monoclinic zirconia, interstitial oxygen paired with tantalum at the zirconium position (O_i–Ta_Zr), charge 0, spin 1/2, about C1 symmetry, nucleus: Zr with 8 O at 2.05 to 2.39 Å, 2.19 Å from the atom with the most spin | PBEsol on HSE06 geometries (remark: this charge is never the stable one; the isotropic part lacks core polarization) | ⁹¹Zr anisotropic hyperfine coupling constant b (A∥ = a + 2b) 0.34 MHz
HfZrO4 [Pc], F on O's site next to La on Hf's site, polar orthorhombic phase, Hf and Zr in alternate (001) planes, charge +1, spin 1/2, on the O site with 1 Hf and 2 Zr at a mean 2.11 Å, about C1 symmetry, nucleus: Zr with 7 O at 2.02 to 2.29 Å, 4.02 Å from the atom with the most spin | HSE06 (remark: a lower, rearranged state exists; the isotropic part lacks core polarization) | ⁹¹Zr anisotropic hyperfine coupling constant b (A∥ = a + 2b) -5.53 MHz